DFT results

compound; space group; theory; result
N4 Sc1 Ti2 Zr1; P2/m; r²SCAN; bulk elastic modulus 263 GPa
C14H18Cl2N2Pt; P21/c; r2SCAN+rVV10; "nearest-neighbour H–C distance 1.08 Å; nearest-neighbour N–C distance 1.34 Å; nearest-neighbour spacing d(C–C) 1.38 Å; nearest-neighbour N–Pt distance 2.02 Å; nearest-neighbour Pt–Cl distance 2.31 Å"
La2Ag4Ga3Al; P-4m2; r²SCAN; "σ_abs/V for a small spherical nanoparticle in water at λ = 400–700 nm 24 μm²/μm³; σ_abs/V for a small spherical nanoparticle in water at λ = 700–1350 nm 6.2 μm²/μm³"
In1 S4 Tl2 U1; P2/m; r2SCAN+rVV10; "nearest-neighbour In–S distance 2.68 Å; nearest-neighbour U–S distance 2.75 Å; nearest-neighbour Tl–S distance 3.19 Å"
Na1 Pu1 Se1 Te1; R3m; r2SCAN+rVV10; calculated E_gap 0.45 eV
Cu4 Ge3 La2 Pt1; P-4m2; r²SCAN; "nearest-neighbour Cu–Ge distance 2.40 Å; nearest-neighbour Pt–Cu distance 2.51 Å; nearest-neighbour La–Cu distance 3.23 Å"
Fe1 La2 O6 Sn1; R-3; r2SCAN+U; calculated E_gap 2.53 eV
Gd2 O5 Pd1 Sr1; P4/mbm; r²SCAN; "oxygen 2p occupation number per atom 5.0; centroid of the occupied O 2p PDOS (E_VBM = 0) -2.69 eV"
Ba1 Bi1 La1 O6 Sr1; P222; r²SCAN; "nearest-neighbour Bi–O distance 2.10 Å; nearest-neighbour La–O distance 2.35 Å; nearest-neighbour Sr–O distance 2.52 Å; nearest-neighbour Ba–O distance 2.71 Å"
Er1 K2 Pr1 S4; P2/m; r2SCAN+rVV10; CBM effective mass 0.58 m_e
C2 Ga2 Mo3 Ta1; P3m1; r²SCAN; ΔEf -0.23 eV atom⁻¹
Mg1 Pd1 Sn2 Sr1; I-4m2; r²SCAN; "palladium 4d occupation number per atom 9.5; DOS-weighted average of E − EF over occupied Pd 4d states -2.69 eV; tin 5s occupation number per atom 1.6; DOS-weighted average of E − EF over occupied Sn 5s states -7.41 eV; tin 5p occupation number per atom 3.5; DOS-weighted average of E − EF over occupied Sn 5p states -2.19 eV"